| formula | case | theory | remark | result |
|---|---|---|---|---|
| OH-terminated amorphous HfO2 (6.7 OH nm⁻²) | trimethylgallium adsorbed on a full inhibitor layer of aniline (bound by aniline + OH* → C6H6N* + H2O; 4.2 per nm²), A = 1.19 nm² per cell | r2SCAN+rVV10 | not checked against measurements; one patch of a glass that a learned potential made | adsorption energy for molecular (undissociated) adsorption, negative if favourable -0.57 eV |
| pristine TiN(100) | reaction [C4H9S]* + AlHMe2 → Me* + [C4H9S]AlHMe (AlHMe2 = hydridodimethylaluminium) at a full inhibitor layer of butanethiol (bound by BuSH → C4H9S* + ½ H2; 5.6 per nm²), supercell area 1.78 nm², p_gas = 10 Pa | transition-state theory on r2SCAN+rVV10 | not checked against measurements; in the adsorbed product the ligand only bridges to the surface; other bonds change too; the reference layer relaxed to a lower form; with estimated vibrations | E_a for desorption of the gaseous product (Arrhenius, 250 °C) 1.21 eV; log10 of the frequency factor for desorption of the gaseous product in s⁻¹ at 250 °C 21.6; decadic logarithm of the rate constant for release of the gaseous product from the surface in s⁻¹ at 250 °C 9.9 |
| OH-terminated amorphous SiO2 (4.1 OH nm⁻²) | reaction O-[C5H10F3Si]* + MoCl5 → O-MoCl4* + [C5H10F3Si]Cl at a full inhibitor layer of (dimethylamino)dimethyl(3,3,3-trifluoropropyl)silane (bound by SiMe2(C2H4CF3)(NMe2) + H* → SiC5H10F3* + C2H7N; 2.1 per nm²), A = 1.45 nm² per cell | r2SCAN+rVV10 | not checked against measurements; one patch of a glass that a learned potential made; the slab has a lower form | energy of the transition state with respect to the separated reactants 1.61 eV; activation barrier from the adsorbed state 2.24 eV; ΔE_rxn (separated reactants → adsorbed products) 0.25 eV; reaction energy including product desorption, relative to the separated reactants 0.36 eV |
| bare W(110) slab | reaction [C4H9S]* + MoO2(acac)2 → acac* + [C4H9S]MoO2(acac) (MoO2(acac)2 = bis(acetylacetonato)dioxomolybdenum) at a full inhibitor layer of butanethiol (bound by BuSH → C4H9S* + ½ H2; 6.1 per nm²), less one molecule per cell,, A = 1.48 nm² per cell | rev-vdW-DF2//r2SCAN+rVV10 | not checked against measurements; from a constrained structure, not a true saddle; its electronic state is in doubt; the reference layer relaxed to a lower form | energy of the transition state with respect to the separated reactants 3.37 eV; activation barrier from the adsorbed state 4.17 eV |
| bare Cu(111) slab | reaction [C4H9S]* + RuCpEt(CO)2 → Et* + [C4H9S]Ru(C5H5)(CO)2 (RuCpEt(CO)2 = dicarbonyl(cyclopentadienyl)(ethyl)ruthenium) at a full inhibitor layer of butanethiol (bound by BuSH → C4H9S* + ½ H2; 6.1 per nm²), less one molecule per cell,, supercell area 1.48 nm², p_gas = 10 Pa | transition-state theory on optB88-vdW//r2SCAN+rVV10 | not checked against measurements; from a constrained structure, not a true saddle; with estimated vibrations | log10 of the first-order rate constant for reaction of the adsorbed species, in s⁻¹, at 250 °C -30.5 |
| bare Ru(0001) slab | reaction [CH2O3S]H* + RuO4 → [CH2O3S]ORuO2(OH)* at a full inhibitor layer of methanesulfonic acid (bound by MeSO3H → CH3SO3* + ½ H2; 5.7 per nm²), supercell area 1.57 nm², p_gas = 10 Pa | transition-state theory on r2SCAN+rVV10 | not checked against measurements; each molecule is taken to wait as the bound ion; the adsorbed precursor is ionized, so this holds only at about one per cell; with estimated vibrations | log10 of the net rate per site in s⁻¹ at 250 °C, ignoring competing reactions -1.3; log10 of the net rate per site in s⁻¹ at 350 °C, ignoring competing reactions 0.6 |